{"formula": "gas-phase dissociative electron attachment e⁻ + InCl2(StBu) → InCl2 + StBu⁻", "xc": "r2SCAN-D4//ωB97X-D3(BJ)", "remark": "not checked against measurements", "0 K thermochemical threshold energy [eV]": 0.82}
{"formula": "gas-phase electron-impact dissociative ionization BS + e⁻ → B⁺ + S + 2e⁻", "xc": "B2GP-PLYP-D3(BJ)//ωB97X-D3(BJ)", "remark": "not checked against measurements", "0 K thermochemical threshold energy [eV]": 14.19}